Simulation summary

KNa2P (space group Pmmn)
functional: PBEsol
elastic Debye temperature: 271.5 K

Sn₃PbGe₄Si₄ (space group P1)
functional: LAK
remark: doubtful: it includes the strain energy of another functional's geometry
energy of mixing from SnGeSi and PbGeSi in the C2/m structure: 5.930 meV/atom

Cs₂ZnCl₅ (space group P4/mmm)
functional: r2SCAN
density of states within about 0.4 eV of the Fermi level: 1.192 states/eV per atom
highest zone-centre vibration of the computed cell: 240.6 cm⁻¹

rock-salt InTe, -3% uniaxial strain along [111], other dimensions held
functional: N12
density of states within about 0.2 eV of the Fermi level: 0.465 states/eV per atom
mean Fermi velocity: 9.886 10⁵ m/s
energy relative to the unstrained cell: 5.452 meV/atom
uniaxial stress, positive in tension: -1.854 GPa